tetragonal Li2RaSnSe4 in I-42m was studied in r²SCAN, where its effective mass of electrons equals 0.49 m0.
In the lab, CdAl2Se4 (I-4) shows a density of 4.54 g/cm³ (defect chalcopyrite) and a = 5.747, c = 10.68 Å (defect chalcopyrite, 298 K). Within r²SCAN, thiogallate-type cadmium aluminum selenide is found to have a calculated density of 4.389 g/cm3, an average distance from each atom to its closest neighbor of 2.437 angstrom, a unit-cell parameter a of 5.820 angstrom, a lattice parameter c of 10.77 angstrom and an average nearest-neighbor distance at the 4-coordinate Cd site of 2.659 angstrom.
tetragonal ordered HgS0.25Se0.5Te0.25 in I-42m was studied in Stillinger-Weber (force field), where its volume per atom equals 28.6 Å3/atom.
orthorhombic ZrV3C4 in Pmm2 was studied in r²SCAN, where its lowest optical-branch frequency at the BZ center (negative for an imaginary mode) equals 123.2 cm-1.
Within r²SCAN, cubic BeHg3S4 in P-43m (remark: without LO-TO splitting) is found to have a top zone-centre optical mode of 464 cm-1.
D03 Cu3Al (+1.5% uniaxial strain along [111]) was studied in r2SCAN+D3(BJ), where its volume per atom equals 11.9 Å3/atom.
Within BEEF-vdW, SrLiSF in P4/nmm is found to have a volume per atom of 18.2 Å3/atom.
Within PET-OMat-S (machine-learned potential), Ti3Nb in Amm2 (remark: doubtful: it relaxed to a cell whose proportions differ from the given one's by over 8%) is found to have a volume per atom of 17.6 Å3/atom.
tetragonal TaVSn2 in I4mm was studied in r²SCAN, where its DOS near EF (about ±0.4 eV) equals 0.740 states/eV per atom, its max. Γ phonon freq. (computed cell) equals 266.8 cm-1 and its mixing energy relative to VSn and TaSn in the I4/mmm structure equals 14.45 meV atom⁻¹.
Within PET-OMAD-S (machine-learned potential), orthorhombic ordered Ge0.5Si2.5C in Amm2 is found to have a volume per atom of 15.0 Å3/atom.
Within r²SCAN, tetragonal CaPt2BP in I4mm (on the lattice of CaCo2BP) is found to have a DOS near EF (about ±0.2 eV) of 0.295 states/eV per atom, a direction-averaged Drude plasma frequency of 4.972 eV, an ab-plane unscreened plasma frequency of 4.020 eV, an intraband plasma frequency ωp (E ∥ c) of 6.468 eV, a ⟨ρλ⟩ (orientational average) of 13.47 10⁻¹⁶ Ω m² and a ρλ perpendicular to the c-axis of 18.60 10⁻¹⁶ Ω m².
Measurements on CdS (P63mc) find a band gap of 2.4 eV (greenockite). wurtzite cadmium sulphide in P63mc was studied in HSE06, where its calculated energy gap equals 1.98 eV.
rhombohedral Cu2SiCl6 in R3 was studied in HSE06+D3(BJ), where its formation enthalpy equals -0.90 eV/atom.
Within LDA, tetragonal Hf3Ag in P4/mmm is found to have a formation enthalpy of -0.09 eV/atom.
tetragonal MgAg2SiS4 in I-42m (at 1 GPa) was studied in r2SCAN+D3(BJ), where its lowest optical-branch frequency at the BZ center (negative for an imaginary mode) equals 46.96 cm-1, its direction-averaged optical dielectric constant equals 5.344, its direction-averaged n(0) equals 2.312 and its optical birefringence (extraordinary minus ordinary) equals 0.150.
tetragonal BeCN2 in I-4m2 (+3% biaxial strain in the (001) plane) was studied in PET-OMat-S (machine-learned potential), where its strain energy Es equals 9.043 meV atom⁻¹ and its average in-plane stress (σxx + σyy)/2 (tensile > 0) equals 4.750 GPa.
Within r²SCAN, cubic HfRh in Pm-3m is found to have a DOS near EF (about ±0.2 eV) of 0.860 states/eV per atom and a ⟨vF⟩ of 5.800 10⁵ m/s.
Within SCAN0, monoclinic selenium tetrafluoride (SeF4) in P21 (at 2 GPa) is found to have a calculated energy gap of 6.80 eV.
tetragonal MnPtO4 in I41md was studied in GGA-PBEsol (remark: not the ground state), where its lowest optical-branch frequency at the BZ center (negative for an imaginary mode) equals -153.7 cm-1.
cubic MgScCu2 in Fm-3m (+2% biaxial strain in the (111) plane, other dimensions held) was studied in OFR2, where its DOS near EF (about ±0.2 eV) equals 0.672 states/eV per atom, its ⟨vF⟩ equals 5.050 10⁵ m/s, its strain energy Es equals 7.167 meV atom⁻¹ and its average in-plane stress (σxx + σyy)/2 (tensile > 0) equals 3.985 GPa.
tetragonal ordered NaLiS0.5Se0.5 in P4mm was studied in mTASK (remark: doubtful), where its effective mass of electrons equals 0.65 m0.
When LaCrO3 (Pnma) is measured, the ordered moment is 2.45 μB (for Cr, 4.2 K). rhombohedral lanthanum chromite (LaCrO3) in R-3c was studied in r²SCAN (remark: not the ground state), where its max. Γ phonon freq. (computed cell) equals 728.4 cm-1 and its highest spin moment of any atom equals 2.515 μB.
Within rev-vdW-DF2, ScOCl in Pmmn (remark: without LO-TO splitting) is found to have a top zone-centre optical mode of 577 cm-1.
Within MACE-MPA-0+D3(BJ) (machine-learned potential), monoclinic ScSeF in C2/m (+0.75% biaxial strain in the (001) plane) is found to have a lowest optical-branch frequency at the BZ center (negative for an imaginary mode) of 84.47 cm-1.